| crystal | space group | theory | result |
|---|---|---|---|
| trigonal Fr2Ga2Sb2O7 | #164 | r2SCAN meta-GGA | V/N 21 Å3/atom |
| monoclinic V-Ni-Rh compound VNi6Rh2 | #12 | r2SCAN meta-GGA | average atomic basin volume of vanadium from Bader analysis 8.8 Å³; average atomic basin volume of nickel from Bader analysis 10.9 Å³; average atomic basin volume of rhodium from Bader analysis 14.9 Å³ |
| rhombohedral Sc-Pt-Zn compound Sc4Pt2Zn | #166 | r2SCAN meta-GGA | compression modulus 107 GPa |
| orthorhombic Mn2OF3 | #62 | r2SCAN+U | calculated direct band gap 1.44 eV |
| tetragonal BaZrSe2S | #123 | r2SCAN+rVV10 | minimum zirconium–sulfur bond distance d_min 2.49 Å; minimum zirconium–selenium bond distance d_min 2.63 Å; minimum barium–selenium bond distance d_min 3.62 Å |
| CeSeCl | P21/c | r2SCAN+rVV10 | E_VBM − E_VBM(opposite spin) 1.08 eV; conduction band edge splitting ΔE_c between spin channels 0.70 eV |
| monoclinic Na3LaU2Se6 (sodium lanthanum uranium selenide) | #12 | r2SCAN+rVV10 | conduction-band effective mass 0.32 m_e |
| triclinic CuFeBr3Cl | #1 | r2SCAN+U+rVV10 | valence-band separation E_v1 − E_v2 within the VBM spin channel 0.01 eV |
| orthorhombic ZnPt3O6 (zinc platinum oxide) | #65 | r2SCAN shifted to the HSE06 gap | long-wavelength refractive index 3.06; ion-clamped dielectric constant 9.36; refractive index at a wavelength of 589 nm 3.01; Δn (long-wavelength limit) 0.468; 589 nm birefringence 0.542; threshold energy for direct absorption of 1 per micrometer 1.38 eV |
| triclinic C12H20N14Ni | #2 | r2SCAN+rVV10 | average Bader charge of Ni 1.25 e; average Bader charge of C 0.63 e; average Bader charge of N -0.83 e; average Bader charge of H 0.14 e |
| rhombohedral ScTiP2 (scandium titanium phosphide) | #166 | r2SCAN meta-GGA | minimum titanium–phosphorus bond distance d_min 2.52 Å; minimum scandium–phosphorus bond distance d_min 2.62 Å |
| tetragonal Ag2MnAsS4 | #82 | r2SCAN meta-GGA | Mn magnetic moment 3.98 μ_B; As magnetic moment -0.05 μ_B; S magnetic moment -0.08 μ_B |
| orthorhombic NaH2I | #59 | r2SCAN+rVV10 | V/N 24 Å3/atom |
| Y2Ge5 | Pmmn | r2SCAN meta-GGA | Fermi-level density of states 0.33 per eV per atom |
| orthorhombic ErAlGe (erbium aluminum germanide) | #63 | r2SCAN meta-GGA | ρλ figure of merit along the worst transport axis 28.8 ×10⁻¹⁶ Ω m² |
| rhombohedral Rh-Cu-Sn compound RhCu2Sn4 | #166 | r2SCAN meta-GGA | optical absorption per unit volume of a small spherical particle in water between 400 and 700 nm 11 μm²/μm³; optical absorption per unit volume of a small spherical particle in water between 700 and 1350 nm 4.4 μm²/μm³ |
| monoclinic Y-Ni-In-Sn compound Y4Ni2InSn4 | #12 | r2SCAN meta-GGA | minimum nickel–tin bond distance d_min 2.50 Å; minimum indium–tin bond distance d_min 2.99 Å; minimum yttrium–nickel bond distance d_min 2.99 Å |
| tetragonal BaAc2Mn2O7 (barium actinium manganese oxide) | #139 | r2SCAN+U | plasma energy ħω_p 2.17 eV; RMS Fermi velocity 5.48 ×10⁵ m/s; ρ·λ 60.5 ×10⁻¹⁶ Ω m²; ω_p,min 0.22 eV; ω_p,max 2.65 eV; resistivity–mean free path product along the best axis 40.6 ×10⁻¹⁶ Ω m² |
| orthorhombic Ba-Pt-Cu-Al compound Ba2PtCuAl4 | #38 | r2SCAN meta-GGA | ε_2^inter(3 eV) 8.9; ε_2^inter(5 eV) 5.5 |
| Mn4Zn5 | I4/mmm | r2SCAN meta-GGA | reflectivity at 450 nm 53 %; reflectivity at 550 nm 52 %; reflectivity at 633 nm 54 %; reflectivity at 650 nm 55 % |
| CaAgVO4 | Pnma | r2SCAN meta-GGA | Ag 4d orbital occupancy per atom 9.9; barycentre of the filled part of the Ag 4d band referenced to the valence band edge E_v -1.84 eV; V 3d orbital occupancy per atom 3.0; barycentre of the filled part of the V 3d band referenced to the valence band edge E_v -4.13 eV; O 2p orbital occupancy per atom 5.0; barycentre of the filled part of the O 2p band referenced to the valence band edge E_v -3.12 eV |
| rhombohedral CeHBr | #166 | r2SCAN+rVV10 | minimum cerium–hydrogen bond distance d_min 2.36 Å; minimum cerium–bromine bond distance d_min 3.02 Å |
| orthorhombic Sc2HfRh3Ge3 (scandium hafnium rhodium germanide) | #38 | r2SCAN meta-GGA | minimum rhodium–germanium bond distance d_min 2.52 Å; minimum scandium–germanium bond distance d_min 2.76 Å; minimum hafnium–germanium bond distance d_min 2.78 Å |
| triclinic NaCo2(SO3)2(OH)·H2O | #2 | r2SCAN+U+rVV10 | single-crystal elastic constant C45 2.5 GPa; single-crystal elastic constant C46 1.3 GPa; single-crystal elastic constant C56 -7.6 GPa |
| tetragonal Mg-Nb-Ir compound MgNb2Ir3 | #123 | r2SCAN meta-GGA | average atomic basin volume of magnesium from Bader analysis 5.0 Å³; average atomic basin volume of niobium from Bader analysis 12.3 Å³; average atomic basin volume of iridium from Bader analysis 21.4 Å³ |
| tetragonal Sr2MgPt3As4 (strontium magnesium platinum arsenide) | #115 | HSE06 hybrid DFT | calculated SOC-corrected band gap 0.00 eV |
| Ti(SO3)2 | P21/c | r2SCAN+U | average atomic basin volume of titanium from Bader analysis 6.9 Å³; average atomic basin volume of sulfur from Bader analysis 12.1 Å³; average atomic basin volume of oxygen from Bader analysis 14.7 Å³ |
| monoclinic Zn-Ga-Al compound Zn2Ga7Al2 | #12 | r2SCAN meta-GGA | Zn 3d orbital occupancy per atom 9.9; normalized first moment of the occupied Zn 3d projected density of states about E_F -7.97 eV; Ga 4s orbital occupancy per atom 1.3; normalized first moment of the occupied Ga 4s projected density of states about E_F -5.80 eV; Ga 4p orbital occupancy per atom 2.1; normalized first moment of the occupied Ga 4p projected density of states about E_F -4.05 eV |
| trigonal Ni-Ir-Zn compound Ni2IrZn3 | #164 | r2SCAN meta-GGA | single-crystal elastic constant C11 314 GPa; single-crystal elastic constant C12 135 GPa; single-crystal elastic constant C13 113 GPa; single-crystal elastic constant C33 346 GPa; single-crystal elastic constant C44 59.3 GPa; single-crystal elastic constant C14 36.6 GPa |
| VCo3 | Pm-3m | r2SCAN meta-GGA | volume dependence of the magnetic moment, ∂ln m/∂ln V 2.23; bulk modulus of elasticity 222 GPa |
| tetragonal Ba2BiSb2 (barium bismuth antimonide) | #127 | r2SCAN+rVV10 | Fermi-level DOS projected onto Ba 5d orbitals (per eV per Ba atom) 0.37; Fermi-level DOS projected onto Bi 6s orbitals (per eV per Bi atom) 0.038; Fermi-level DOS projected onto Bi 6p orbitals (per eV per Bi atom) 0.89; Fermi-level DOS projected onto Sb 5s orbitals (per eV per Sb atom) 0.072; Fermi-level DOS projected onto Sb 5p orbitals (per eV per Sb atom) 0.50 |
| tetragonal Nb-Co-Ru compound NbCo2Ru | #123 | r2SCAN meta-GGA | modulus of elasticity in shear 116 GPa; modulus of elasticity 294 GPa; ν 0.27; D_calc 9.85 g cm⁻³; bulk modulus of elasticity 210 GPa; universal anisotropy 0.70 |